crystal, symmetry, theory, result
Na2MgHgF6, R3, evGW0@r2SCAN, computed E_g (direct) 7.165 eV
MgCd4S5, I-4m2, N12-SX, computed bandgap 2.58 eV
Ni₁₀FeMn, #12, GGA-PBEsol, net spin moment 0.99 Bohr magnetons per atom
ZrZnIn2, P4/mmm, PET-OMat-S (machine-learned potential), second-order elastic constant C44 47.85 GPa; isotropic Poisson ratio (VRH) 0.266; polycrystalline longitudinal sound velocity 4.226 km/s; transverse elastic wave velocity in the polycrystal 2.388 km/s; elastic Debye temperature θ_D 289.0 K